Computed values

AbC/BcA-stacked ZrSSe over PtSe2 (S, Zr and Se planes from the bottom up), stacking listed bottom to top, anions in uppercase, layers strained to a common in-plane lattice constant | DFT (LDA) (remark: not checked against measurements) | E_rel (reference: AbC AbC stacking): 35.86 meV per unit cell | interlayer spacing d (between the facing atomic planes): 2.895 angstrom | out-of-plane potential difference (top minus bottom, in vacuum): -192.9 mV | frequency of the shearing vibration between rigid layers: 12.8 cm^-1 | layer-breathing mode (LBM) frequency for rigid layers: 31.0 cm^-1
amorphous In-Ga-O with In:Ga = 1:5, O atom (neighbours Ga at 1.91 Å (which has 5 O), Ga at 1.93 Å (5 O), Ga at 1.94 Å (5 O)), defect-free, melt-quenched sample 8, broadened by 1 eV, energy scale aligned to the experimental peak of ZnO | LAK with a full core hole on r2SCAN geometries (remark: such values missed their lab check; a learned potential made the glass) | O K-edge XAS peak position (5th of 5 peaks): 547.4 eV
hydroxylated monoclinic HfO2 (001) facet with 7.6 μ-OH groups per nm², C atom (in C4HF6; bonded to 2 C and F) of reacted hexafluorobutadiene (turned into C4HF6 (with H from the slab, on Hf and O)), θ = 0.95 nm⁻² | HSE06 ΔSCF on r2SCAN+rVV10 geometries (remark: its lab check passed, but had no case like this; other products may be lower) | EB(C 1s) (adsorbate-free surface E_vac = 0, calibrated to one experimental line): 293.35 eV
otherwise H-terminated InN(0001), reaction GeH4(g) + NH2* → NH(GeH3)* + H2(g) (exchange with a surface group; the two bonds swap partners) at a surface In atom, θ_H = 0.75 ML, neighbouring In site occupied by H, cell area 1.30 nm² | r2SCAN+rVV10 (remark: the surface rearranged as it relaxed) | r(Ge-N), bond formed, in the product geometry: 1.89 angstrom
polar Pca2_1 HfO2(001) slab between the (110) faces of two tungsten electrodes shorted together, 8 cation planes thick, bcc W strained to fit the film, abrupt single-domain model, polarization counted from cubic fluorite, with 1/2 H added for each outermost cation at its top interface, polarized away from the top interface | r2SCAN+rVV10 (remark: not checked against measurements) | change in conduction band offset at the top electrode relative to the stoichiometric interface: 0.15 eV
cubic GaAs (No. 216), O_i at the core of the undissociated screw dislocation, Burgers vector 1/2⟨110⟩, line along ⟨110⟩, core structure: glide set, reconstructed with a double period, one defect per 16.0 Å of line | DFT-r2SCAN (remark: this method missed its lab check in Si) | dislocation binding energy for a Fermi level 0.14 eV above the valence band maximum, positive if attractive: 2.21 eV | dislocation binding energy for a Fermi level 0.79 eV above the valence band maximum, positive if attractive: 2.21 eV
the gas-phase dissociative ionization e⁻ + WF4(NH2) → WF4⁺ + NH2 + 2 e⁻ | CCSD(T)//ωB97X-D3(BJ) (remark: not checked against measurements) | minimum energy thermochemically required for the reaction at 0 K: 12.64 eV
gaseous Ru(acac)2(cod)⁻, doublet, anion of: bis(acetylacetonato)(1,5-cyclooctadiene)ruthenium | ωB97X-D3(BJ) | zero point energy (ZPE): 11.126 eV
α-cristobalite SiO2(101) slab with 4.9 single Si–OH groups per square nanometer of surface, reaction O-H* + Ti(OtBu)4 → O-Ti(OtBu)3* + tBuOH (first ligand exchange), simulation box cross-sectional area: 1.63 nm2 | r2SCAN+rVV10 | calculated initial band gap Eg of the thin slab with its surface states: 6.71 eV | calculated band gap of the thin slab at the transition state (surface states included): 4.15 eV | calculated band gap of the thin slab after the reaction step (surface states included, any gas-phase product removed): 4.67 eV
4H-SiC(0001), with one OH on each top Si atom, ordered monolayer of the silanetriol C2H8O3Si (O-H* + R-Si(OH)3 → O-Si(OH)2R* + H2O, R = ethyl), 3.49 molecules per nm², 2 per cell | rev-vdW-DF2 (remark: this kind of calculation missed its lab check; on the hexagonally stacked one of this polytype's two terraces; the silanes aren't cross-linked) | ML thickness (top atom of uncoated substrate to top atom of film, leaving out H): 4.2 angstrom
Ga vacancy near the pseudomorphic Al0.25Ga0.75N/GaN(0001) interface, 6.1 Å into the Al0.25Ga0.75N from interface 2, the N face, (000-1), of GaN against Al0.25Ga0.75N, at a site bonded to 4 N, Fermi level at the VBM of GaN, against α-Ga | HISS (remark: one site in one model; a hybrid's energy for a metal is a doubtful reference; not checked against measurements) | formation energy (q = 0): 8.12 eV | formation energy (q = -1): 9.70 eV | formation energy (q = -2): 11.79 eV | formation energy (q = -3): 14.35 eV
3C-GaP, substitutional Cr impurity at the Ga site, global-minimum configuration found for each charge state | DFT-HSE06 (remark: not checked against measurements) | algebraically smallest eigenvalue of Pij, the elastic dipole tensor, in the -1 charge state with EF at the valence-band edge (positive if the crystal expands): -1.7 eV | intermediate principal value of the elastic dipole tensor (positive = expansive) for charge state -1, Fermi level at the VBM: 3.2 eV | largest principal value of the elastic dipole tensor in charge state -1 with the Fermi level at the VBM (positive for lattice expansion): 3.2 eV
clean CoSi2(111) surface with Si–Co–Si trilayer termination, surface Si atom (bonded to 3 Co and 3 Si, and to Ti of the adsorbate; level with the adsorbate-free surface's top heavy atom) beside intact adsorbed TiBr4, θ = 0.91 nm⁻² | RPBE ΔSCF on r2SCAN+rVV10 geometries (remark: its lab check passed, but had no case like this; partly dissociated, with a bond stretched by over 18%; at best metastable, as a reacted form is lower) | Si 2p3/2 binding energy (referenced to the Fermi level, calibrated to one measured line): 98.98 eV | Si 2p3/2 relative binding energy (substrate line set to zero): -0.52 eV
the reaction Hf(NH2)CpCl2* → Hf(NH2)Cl2* + (Cp)* on Hf/N-terminated HfN(100) | optB88-vdW//rev-vdW-DF2 (remark: the same calculation in rev-vdW-DF2 missed its lab check; close to its periodic image, so may depend on the cell's size) | reaction barrier measured from the adsorbed reactant: 0.81 eV
(0001) surface of β-Si3N4 with 6.0 F/nm² and 6.0 NH/nm², Hf atom (bonded to 4 O, and to F of the surface) of intact adsorbed Hf(OMe)4, θ = 0.67 nm⁻² | PBEsol ΔSCF on r2SCAN+rVV10 geometries (remark: not checked against measurements; at best metastable, as a reacted form is lower; less sure for a transition metal in a compound) | Hf 4f7/2 core-level shift relative to Hf bonded to 4 O in gas-phase Hf(OMe)4: -0.15 eV
extra H atom at an interstitial site near the amorphous La2O3/amorphous SiO2 interface, z = 3.5 Å into a-SiO2 (z = 0 at interface 2), nearest bonded atoms 1 O at q = +1 and 1 Si at q = -1 | DFT-HSE06 (remark: one site in one model; a metastable level; not converged with the cell's size; its depth differs with its charge; this method missed its lab check) | (0/-1) charge transition level above the VBM of amorphous La2O3: 1.00 eV | trap depth below the conduction band of amorphous La2O3, 0/-1 transition: 3.72 eV | (0/-1) charge transition level above the VBM of amorphous SiO2: 3.20 eV | trap depth below the conduction band of amorphous SiO2, 0/-1 transition: 4.27 eV